First-principles data

Compound	System	Functional	Remark	Result
amorphous SiO2 with 1.4 free OH per nm²	etch step (*O)3Si(OH) + HCl(g) → (*O)3SiCl + H2O(g) (HCl replacing OH), at the Si that starts bonded to O at 1.62, O at 1.64, O at 1.64 and O at 1.66 Å, whose 1.62 Å bond breaks, 1.45 nm² cell	HSE06-D3(BJ)//r2SCAN+rVV10	one patch of a glass that a learned potential made; one site of one small amorphous model; other bonds change too; the surface is metastable, as it has a lower form	calculated thin-slab E_gap incl. surface states after reaction and desorption of any volatile product 6.92 eV; highest occupied energy level of the slab relative to vacuum after the reaction step and removal of any gaseous product -8.95 eV; E_LUMO − E_vac of the slab (after the step, any gaseous product desorbed) -2.04 eV
amorphous InGaZnO4	Zn atom (bonded to 4 O; 2.71 Å from the defect) at an O vacancy (charge 0; the missing O was bonded to 1 Ga and 2 Zn; nearest metals Zn at 1.6 Å, Ga at 1.7 Å, Zn at 1.8 Å, Zn at 2.7 Å and Zn at 3.3 Å)	r2SCAN	not checked against measurements; a learned potential made the glass; with the core hole its sign may differ	Zn 1s XPS binding energy shift (initial-state approximation) referenced to the mean of all Zn sites in the defect-free film 0.12 eV; Zn 1s binding energy shift without final-state effects, relative to the same atom in the absence of the defect 0.19 eV